DFT results

Compound	Case	Theory	Remark	Energy of the proposed path's top relative to the gas-phase reactant [eV]
dissociation of adsorbed MoOCl3 into adsorbed MoOCl2 and Cl on Mo(111)	-	r²SCAN+rVV10//rev-vdW-DF2	the same calculation in rev-vdW-DF2 missed its lab check; it probably has a faster way to split; no saddle, as the path falls straight to the products; a reactant or product has no intact minimum; further bonds break past the saddle	-6.74
the reaction Ru(dmpd)2* → Ru(CH3C(CH)CHC(CH2)CH3)(dmpd)* + H* on Ru(0001) precovered with 5.0 H per nm²	1.59 nm² cell, dmpd: 2,4-dimethylpentadienyl	RPBE//rev-vdW-DF2	the search may have missed a lower arrangement of the layer; the barrier may be too low, as DFT didn't follow the whole path; any barrier to entering the layer is left out; no saddle, as the path falls straight to the products	1.79